DFT results

r2SCAN gives DyWB₄ (Pbam) an electron density of states mass of 1.6 m_e, an effective density of conduction states at 300 K of 5.3e+19 per cm³, a distance to the next conduction band of 0.12 eV, a hole mass of 0.36 m_e, a hole density of states mass of 1.1 m_e and an effective density of valence states at 300 K of 3.1e+19 per cm³.
r²SCAN+rVV10 gives Mn2TiSe3 (Pm) a bulk over shear modulus of 1.96, a longitudinal sound speed of 3.64 km/s, a transverse sound speed of 2.01 km/s, a mean sound speed of 2.23 km/s, a Debye temperature of 244 K and a minimum lattice thermal conductivity of 0.57 W/(m K).
r2SCAN predicts that Zr₄GaGe (I422) (remark: metallic, and in good metals electrons carry most of the heat) has a bulk over shear modulus of 1.54, a longitudinal sound speed of 5.65 km/s, a transverse sound speed of 3.34 km/s, a mean sound speed of 3.70 km/s, a Debye temperature of 404 K and a minimum lattice thermal conductivity of 0.93 W/(m K).
r2SCAN gives Mo2Zn2Al7 (C2/m) a wavelength (dip in reflectance) of 700 nm and a reflectance (dip in reflectance) of 43 %.
r2SCAN gives Dy3CuGeS7 (P63) a bulk modulus of 68 GPa.
r2SCAN predicts that Hf2Zr4C3P3 (C2/c) has a states at Fermi level with spin-orbit coupling of 0.41 per eV per atom and a cohesive energy with spin-orbit coupling of 6.86 eV/atom.
r2SCAN predicts that YPd₂Au₆ (C2/m) has a states at the Fermi level per eV per atom of its element (Y 4d) of 0.40, a states at the Fermi level per eV per atom of its element (Pd 4d) of 0.17 and a states at the Fermi level per eV per atom of its element (Au 5d) of 0.066.
r2SCAN gives Ir-193 Moessbauer spectrometry of Y₂TiIr₄Ga₃ (P4̄m2) a mean isomer shift against Ir metal of 0.83 mm/s.